First-principles data

According to DD-RSH-CAM, Ca on the Sb site in BiSbTe3 (P2/m, no. 10) (an ordered alloy) has a distance from the Ca atom to its nearest neighbour, Te (charge -1) of 3.15 Å and a displacement of the Ca atom from the lattice site (charge -1) of 0.07 Å.